Within MACE-MPA-0 (machine-learned potential), CsLiMgTe2 (C2/m) (remark: without LO-TO splitting) is found to have a highest phonon wavenumber at q = 0 (without LO–TO splitting) of 337 cm-1.
InMgZr2 (Cmmm) was studied in PET-OMAD-S (machine-learned potential) (remark: without LO-TO splitting), where its highest phonon wavenumber at q = 0 (without LO–TO splitting) equals 274 cm-1.